Simulation summary

At the DD-PBE0 level, one water molecule incorporated either molecularly or dissociatively (two OH) in amorphous InZnO of composition In:Zn = 5:1 (at a site beside a void where it rests at charge 0 as two hydroxyls, with O bonded to Zn at 2.00 Å, In at 2.27 Å, In at 2.28 Å, and O bonded to Zn at 2.10 Å, In at 2.20 Å, In at 2.22 Å) (remark: a learned potential made the glass; not checked against measurements, and a related check on crystals missed; one site in one model; includes a lasting rearrangement of the glass) shows an energy of the dissociated state (two OH groups) relative to the molecular state of -0.75 eV.

According to r²SCAN, one water molecule incorporated either molecularly or dissociatively (two OH) in amorphous InZnO of composition In:Zn = 1:3 (mean of void-adjacent sites) (remark: a learned potential made the glass; not checked against measurements, and a related check on crystals missed; the sites that gave a value needn't be typical) has an energy of the dissociated state (two OH groups) relative to the molecular state of -0.52 eV.